formula & case & functional & remark & result \\
\hline
otherwise H-terminated 4H-SiC(0001) with bilayer steps & reaction SiCl2(g) + CH3* → CH2(SiHCl2)* (insertion in a surface bond) at a surface C atom at a step's edge, adjacent C-H group, surface supercell of 2.62 nm² & transition-state theory on RPBE//r2SCAN+rVV10 & not checked against measurements & log10 of the reaction rate per free site in s⁻¹ from the gas at 1 Torr and 1100 °C -6.2; log10 of the reaction rate per free site in s⁻¹ from the gas at 1 Torr and 1350 °C -4.8; log10 of the reaction rate per free site in s⁻¹ from the gas at 1 Torr and 1600 °C -3.8 \\
Co(CO)$_3$(NO)/Cu(111), clean surface & molecularly adsorbed at 1.14 per nm² & r2SCAN+rVV10 & - & surface deformation energy 0.16 eV; adsorbate distortion energy 2.42 eV; interaction term of the adsorption energy, with adsorbate and surface in their deformed geometries -3.69 eV; E$_c$^nl contribution to E$_{ads}$ -0.65 eV \\
hydroxylated ($\bar{1}$11) surface of monoclinic ZrO$_2$, with 4.5 bridging OH groups per nm² & reaction O-H* + Hf(NMe2)4 → O-Hf(NMe2)3* + HNMe2 (Hf(NMe2)4 = tetrakis(dimethylamido)hafnium) at a full inhibitor layer of aniline (bound by aniline + OH* → C6H6N* + H2O; 2.3 per nm²), 1.33 nm² periodic slab model & r2SCAN+rVV10 & not checked against measurements & reaction energy to the adsorbed products, relative to the separated reactants -1.58 eV; reaction energy between isolated reactants and isolated products -1.09 eV \\
InP (F-43m) at a substitutional Si doping level of 7.3×10²⁰ cm⁻³ (In-site dopant fraction x = 3.7%) & neutral dopant repeated periodically, cell clamped at the dopant-free r2SCAN+rVV10 lattice, SO coupling ignored & HSE06 on r2SCAN geometries & not checked against measurements & shift with doping of the lowest-lying state of the split conduction band minimum (CBM) -0.261 eV; spectral weight carried by the lowest level arising from the conduction-band-edge splitting 80 %; E(2nd-lowest split CBM level, doped) − E$_{CBM}$(undoped) 0.492 eV; CB-edge spectral weight in the 2nd-lowest split level 19 % \\
Al(OiPr)3 adsorbed on α-cristobalite SiO2(101) with 4.9 single silanols per nm² & coverage 0.61 per nm², intact & rev-vdW-DF2//r2SCAN+rVV10 & the same calculation in r2SCAN+rVV10 missed its lab check; counts from the monomer, though the vapour can be largely dimers & ΔE$_{ads}$ (negative means binding) -1.94 eV \\
first transition state in the aqueous cleavage of the Si-O bond of Si(CH3)(OH)2-OSiH3 (a cluster model of a low-k organosilicate) by HCl & 3 further explicit waters, etchant at 1 mol/L, its parts already together, associative path; at this point: Si-Cl forms and 2 H transfers & B3LYP-D4/C-PCM & - & r(Si–O_leaving) 1.846 Å; magnitude of the imaginary vibrational frequency 436 cm-1; incipient Si–Cl bond length 2.434 Å; ∠(forming bond, bond to LG) 174 degrees \\
Rb + Re system (two neutral atoms in free space) & different orbitals for different spins, lowest state found & scalar-relativistic r2SCAN & - & expectation value of the total spin-squared operator S² at r = 2.4 Å 6.08; expectation value of the total spin-squared operator S² at r = 2.6 Å 6.09; expectation value of the total spin-squared operator S² at r = 2.8 Å 6.12; expectation value of the total spin-squared operator S² at r = 3 Å 6.16 \\
clean W(110) surface & reaction [I]* + HfCl4 → Cl* + [I]HfCl3 at a full inhibitor layer of iodoethane (bound by EtI → C2H4* + I* + ½ H2; 2.7 per nm²), surface cell area 1.48 nm², p = 10 Pa & transition-state theory on rev-vdW-DF2//r2SCAN+rVV10 & not checked against measurements; no saddle was found; the products lie above the transition state; with estimated vibrations & log10 of the reaction probability per surface collision at 250 °C -7.6 \\
Ti-site W at the (113) twin boundary in the C54 phase of TiSi$_2$ & one solute atom per 0.72 nm², substituted for Ti lying 3.5 Å from the boundary plane, a and c taken as the shortest and longest axes & DFT-r2SCAN & not checked against measurements & bulk-to-segregation-site energy difference for the solute, substitutional in bulk TiSi$_2$ as reference (negative = exothermic segregation) 0.15 eV \\
Ag + Re system (two neutral atoms in free space) & lowest-lying state found, classical elastic scattering, repulsive part of the interaction, vs. relative kinetic energy & scalar-relativistic MP2 & not checked against measurements & σ$_m$ at 100 eV 5.20 Å² \\
amorphous InGaZnO4 & O atom (bonded to 2 In, 1 Ga and 1 Zn; 3.14 Å from the defect) at an O vacancy (charge 0; the missing O was bonded to 1 In and 2 Ga; nearest metals Ga at 1.6 Å, Ga at 1.8 Å, In at 2.3 Å, Zn at 2.9 Å and Zn at 3.0 Å) & HSE06 on r2SCAN geometries & such values missed their lab check; a learned potential made the glass & C_Q(¹⁷O) -1.30 MHz \\
scission of SiH$_3$F* into SiH$_2$F* and H* on the (011) face of IrSi terminated by Si (axes b < a < c) & - & harmonic transition-state theory on r2SCAN+rVV10//rev-vdW-DF2 & the same calculation in rev-vdW-DF2 missed its lab check on barriers; it probably has a faster way to split; DFT didn't follow the whole path; the saddle is mainly another motion than the bond's breaking & decadic logarithm of the forward rate coefficient in s⁻¹ at 200 °C 11.9; decadic logarithm of the forward rate coefficient in s⁻¹ at 300 °C 12.0; decadic logarithm of the forward rate coefficient in s⁻¹ at 400 °C 12.0; log10 of the reverse rate constant in s⁻¹ at 300 °C, per site at unit coverages -4.2; base-10 logarithm of the reactive sticking coefficient at 300 °C -0.3 \\